Simulation summary

PtCdSi in P4/nmm, neutral Pt vacancy, Pt-rich by DFT (r2SCAN) -> formation energy E$_f$ 2.85 eV
ordered GeTe$_{0.875}$Se$_{0.125}$ in R3m by a search for surface states (r²SCAN+rVV10) (remark: a learned potential puts a cut that couldn't be used 0.08 J/m² lower; a narrow gap among heavy atoms, without spin-orbit coupling) -> computed extent of unoccupied surface states into the band gap 0.00 eV, computed intrusion of filled surface bands into the bulk gap 0.00 eV, computed energy range of the band gap covered by surface states 0.00 eV
Cs2Te2 in Pbam by r²SCAN+rVV10 -> shear modulus 10 GPa, elastic modulus 25 GPa
ilmenite-type ZnSnO$_3$ in R$\bar{3}$ by r²SCAN+rVV10 -> volume per atom 11.3 Å^3/atom
Cd1 Cu2 Ge1 Se2 Te2 in C2, Co in an interstitial position by the study of a defect (r²SCAN+rVV10, against HSE06's band edges) -> defect formation energy for a midgap Fermi level, minimized over the allowed atomic chemical potentials 2.35 eV, interstitial formation energy at mid-gap (elemental reference) 1.75 eV
olivine-type CaYGaO$_4$(011) slab in Pnma by DFT (r2SCAN) -> specific surface energy 1.41 J/m2
Ir1 O16 Zn7 in P1 by DFT (r2SCAN) -> compression modulus 154 GPa
Co6Al19 in C2/m, temperature: 1000 by PET-MAD, by classical dynamics at 300 K -> coefficient of linear thermal expansion (CLTE) at room temperature from MD simulations using a universal machine-learning potential 12.3 ppm/°C
As12 B1 Ga15 P4 in R3m by r²SCANh -> volume per atom 21.3 Å^3/atom
Ca7SnN6 in Ibam by hybrid DFT (HSE06) -> net spin moment 0.00 μB per atom
Pd5B2 in C2/c, (110) surface by DFT (r2SCAN) -> specific surface energy 1.71 J/m2
La2GeS in R-3m by DFT (r2SCAN) -> density 5.55 g/cc, E$_{hull}$ (compound itself excluded from the hull) 35 meV per atom, cohesive energy 5.39 eV/atom, DOS at the Fermi level 0.21 per eV per atom
Mo2 Nb3 Ti4 in P$\bar{1}$ by DFT (PBEsol) -> compression modulus 164 GPa
Al1 Cd1 Sb1 Se1 in R3m by HSE06+D3 -> volume per atom 27.8 Å^3/atom
Ni3CoO6 in R-3 by DFT (r2SCAN) -> compression modulus 231 GPa
As1 In11 S36 Y12 in Pm by HSE06+D3 -> volume per atom 26.3 Å^3/atom
C3 Hf1 Ta2 in P$\bar{3}$m1 by DFT (PBEsol) -> compression modulus 312 GPa
Cs3 La1 O8 V2 in P$\bar{3}$m1 by hybrid DFT (HSE06) -> computed E$_{gap}$ 5.01 eV
Na2 O7 U2 in C2/m by DFT (r2SCAN) -> net spin moment 0.00 μB per atom
Ge1 Ti1 Zn2 in P4/mmm by DFT (r2SCAN) -> net spin moment 0.00 μB per atom
cubic ThTaN$_3$ by DFT (r2SCAN) -> volume per atom 13.2 Å^3/atom
Sr2Hf3O8 in C2/m by hybrid DFT (HSE06) -> heat of formation -3.46 eV/atom
stannite Cu$_2$HgGeTe$_4$(110) slab in I$\bar{4}$2m by r²SCAN+rVV10 -> specific surface energy 0.50 J/m2
Al4 Bi2 O9 in Pbam, neutral vacancy on the O sublattice, oxygen chemical potential at its upper limit by DFT (r2SCAN) -> formation energy E$_f$ 5.02 eV